CrRh2Se4 (space group #2), Ir(Rh) center, 1 out of 8 by PET-OMat-S (machine-learned potential) => ΔE_sub 0.56 eV
PuSe (space group Fm-3m), W substituting for Pu, 1 in 16 by DFT (LDA) (remark: doubtful: it includes the strain energy of another functional's geometry) => ΔE_sub 5.16 eV
In6P2As3Sb (space group P-4m2), Sn substituting for Sb, 1 in 4 by DFT-r2SCAN => ΔE_sub 0.76 eV
NbW3Se6Te2 (space group P3m1), As substituting for Te (site 1 of 2), 1 in 6 by DFT-r2SCAN (remark: doubtful: it includes the strain energy of another functional's geometry) => ΔE_sub 0.59 eV
N3Nb4Ti2 (space group #8), Sb(Nb) center (site 3 of 3), 1 out of 12 by DFT-HSE06 (remark: doubtful: it includes the strain energy of another functional's geometry) => ΔE_sub 3.86 eV
HfSnPtS6 (space group P3m1), Pb substituting for Sn, 1 in 4 by DFT (LDA) (remark: doubtful: it includes the strain energy of another functional's geometry) => ΔE_sub 1.37 eV
Pt5Rh7 (space group #12), Fe(Rh) center (next to 5 Pt and 7 Rh), 1 out of 21 by DFT-HSE06 (remark: doubtful) => ΔE_sub -3.54 eV
A15 AlNb3, Au(Al) center, 1 out of 8 by DFT-HSE06 => ΔE_sub 0.09 eV
MAX-phase CGaTa2, Re(Ta) center, 1 out of 16 by PET-OMat-S (machine-learned potential) => ΔE_sub 1.51 eV
Mn2W (space group #227), Ti(Mn) center, 1 out of 16 by r2SCAN+rVV10 => ΔE_sub 0.21 eV
Al8CoLa2 (space group #65), Hg(Al) center (site 3 of 3), 1 out of 24 by DFT-HSE06 => ΔE_sub 0.72 eV
Pt3S2Se8Sn2 (space group #156), P(S) center (next to 3 Pt), 1 out of 6 by r2SCAN+D3(BJ) => ΔE_sub 0.42 eV
pyrite-type N2Si, Mo(Si) center, 1 out of 16 by DFT-r2SCAN => ΔE_sub 5.07 eV
Hg3S2Se2Zn (space group #25), I(S) center (next to 4 Hg), 1 out of 8 by r2SCAN-L (remark: doubtful: it includes the strain energy of another functional's geometry) => ΔE_sub 0.11 eV
AlCu2Hf (space group #194), Si(Al) center, 1 out of 8 by r2SCAN+SOC => ΔE_sub 0.07 eV
AlCu6Ni (space group #123), Ag(Cu) center (next to 2 Al, 8 Cu and 2 Ni), 1 out of 24 by SG4 (remark: doubtful: it includes the strain energy of another functional's geometry) => ΔE_sub 0.52 eV